C7H3BaNO4 in No. 15
functional: r²SCAN+rVV10
electric field gradient V_zz at Ba: -9.75 ×10²¹ V/m²
EFG asymmetry (Ba): 0.54
absolute value of the nuclear quadrupole coupling constant of barium: 55.6 MHz
highest zero-field quadrupole resonance frequency of the Ba nuclei: 29.2 MHz
electric field gradient V_zz at N: -9.28 ×10²¹ V/m²
EFG asymmetry (N): 0.31